Simulation summary

We ran optB88-vdW//rev-vdW-DF2 on the reaction Ir(CH2CHCH2)(CO)3* → Ir(CH2CCH2)(CO)3* + H* on Ir(211) precovered with 2.2 CH2CHCH2 per nm² (1.82 nm² cell) (remark: the same calculation in rev-vdW-DF2 missed its lab check on clean surfaces' barriers; it may split as it lands) and found that its reaction barrier measured from the adsorbed reactant is 0.42 eV.